PET-MAD-S 1.6 (machine-learned potential) gives In4B3P7 [#160] a shear modulus (VRH average) of 40.37 GPa, a VRH-averaged elastic modulus E of 104.5 GPa, a C11 of 122.3 GPa, a C12 of 50.64 GPa, a C13 of 55.59 GPa and a C33 of 222.4 GPa.